r²SCAN run on Sc5Ga2Sb2 in Cmce finished: ΔHf = -0.90 eV/atom
r²SCAN run on CaLaCu4 in #71 finished: theoretical density = 5.98 g/cc, energy relative to the most stable decomposition products = 16 meV atom⁻¹, energy of cohesion = 3.74 eV/atom, DOS at EF = 0.60 per eV per atom
an optimally tuned hybrid with spin-orbit coupling run on NaGeTe2 in #2 finished: calculated band-gap energy = 1.60 eV
Boltzmann equation in r2SCAN, with Zn's mass set to 112.4 run on BeZnSi2P4 in I-4, temperature: 300, grain: 20, mass of: Zn, mass: 112.4 finished: direction-averaged κL (20 nm grains, 300 K, r²SCAN phonon BTE, one element's mass changed) = 4.23 W/(m K)